First-principles data

TlSiS3 in P-31m by PET-OMAD-S+D3(BJ) (machine-learned potential) → lowest ω_opt(Γ) (< 0 if imaginary) 19.19 cm^-1